Within r2SCAN+rVV10, a C atom (in C6H17HfN3; bonded to 2 H, N and Hf) of the adsorbed product of the step O-Hf(NMe2)3* + O → O-Hf(NMe2)2(NMeCH2)* + OH (earlier: Hf(NMe2)4 binds at O-H and loses NMe2 as HNMe2) on hydroxylated monoclinic HfO2(-111) surface (2.3 terminal OH/nm², 2.3 bridging OH/nm²) (θ = 0.76 nm⁻²) (remark: the product may have lower forms) is found to have a bond length C-H of 1.08 Å, a bond length C-N of 1.38 Å, a bond length C-Hf of 2.50 Å and a height above the adsorbate-free surface's top heavy atom of 1.1 Å.
Within r2SCAN+rVV10, a C atom (bonded to H, O and 2 C) of intact adsorbed iPrOH on clean GaAs(110) (θ = 0.74 nm⁻²) is found to have a bond length C-H of 1.09 Å, a bond length C-O of 1.47 Å, a bond length C-C of 1.51 Å and a height above the adsorbate-free surface's top heavy atom of 2.5 Å.